DFT results

DFT-PBEsol gives a SmTl(110) slab (Pm-3m, cubic) (13.7 Å thick film) a vacuum work function of 3.31 eV.

HISS gives a BaRhPt$_2$Ga$_4$(10-10) slab (R-3m, rhombohedral) (3.7 Å thick film) a vacuum work function of 3.76 eV.

DFT-HSE06 gives a Ru$_6$Pt(100) slab (C2/m, monoclinic) (4.4 Å thick film) a vacuum work function of 4.69 eV.

AM05 predicts that the (11-20) surface of ZrMo2SiC4 (P3m1) (5.1 Å film) has a vacuum work function of 3.77 eV.

DFT (LDA) predicts that a Ni$_3$Si$_4$(001) slab (C2/m, monoclinic) (9.0 Å thick film) has a vacuum work function of 4.63 eV.

DFT-r2SCAN gives a Pd$_4$Te(110) slab (P-42$_1$c, tetragonal) (7.6 Å thick film) a vacuum work function of 4.48 eV.

DFT-PBEsol predicts that a (0001) film of MgAg$_3$In$_3$ (roughly 11 angstroms thick, using the ordered phase's crystallographic axes, outermost indium atoms replaced by zinc) has a vacuum work function of 4.21 eV.

DFT (LDA) gives the (110) surface of MgNi2Sb (Fm-3m) (8.6 Å film) a vacuum work function of 4.15 eV.

HSEsol+SOC gives a WIr$_2$Ga(110) slab (P4/mmm, tetragonal) (4.0 Å thick film) a vacuum work function of 4.92 eV.

DFT-PBEsol gives the (100) surface of YPd2Si2 (I4/mmm) (8.2 Å film) a vacuum work function of 4.35 eV.

SG4 predicts that a (100) film of CaMgPd (film thickness ~14 Å) has a vacuum work function of 3.71 eV.

DFT-r2SCAN predicts that a Nb$_2$Co(101) slab (I4/mcm, tetragonal) (3.8 Å thick film) has a vacuum work function of 4.01 eV.